When Pd3Hg4 (Immm) is calculated with GGA-PBEsol, the volume is 17.8 Å³ per atom.
We ran r²SCAN on the (110) facet of Zr5C2N3 (I4/mmm) (thickness t = 9.2 Å) and found that its mean distance to the nearest neighbour is 2.210 Å, its distance between the film's outermost nuclei is 7.087 Å and its shortest distance between two atoms is 2.062 Å.